DFT results

BaMn₂Ge₂(001) surface in No. 139 / DFT (r2SCAN) / vacuum work function 1.60 eV
TaFe in No. 166 / r2SCAN+DMFT at 600 K with a fixed double counting / minimum of the magnetic-ion character at the VBM and at the CBM (DMFT, 0 if gapless or if the gap is set by a wide band) 0.00 %